DFT results

Formula & Symmetry & Theory & Result \\
\hline
Hf2CS MAX phase & P63/mmc & r2SCAN meta-GGA & lowest optical vibration at Γ 76 cm⁻¹; highest vibration at Γ, without the longitudinal shift 600 cm⁻¹ \\
SmY2Ta3O12 & C2/c & r2SCAN meta-GGA & lowest optical vibration at Γ 83 cm⁻¹; highest vibration at Γ, with the longitudinal shift 833 cm⁻¹; lowest polar vibration 153 cm⁻¹; static birefringence 1.89 \\
InSi2P & P21 & r2SCAN+rVV10 & lowest optical vibration at Γ 70 cm⁻¹; highest vibration at Γ, with the longitudinal shift 490 cm⁻¹; polar coupling factor 1/ε∞ − 1/ε0 0.0095 \\
Pr8YGa & P4/mmm & DFT (PBEsol) & lowest optical vibration at Γ 28 cm⁻¹; highest vibration at Γ, without the longitudinal shift 129 cm⁻¹; frequency of Y in step with its own copies 90 cm⁻¹ \\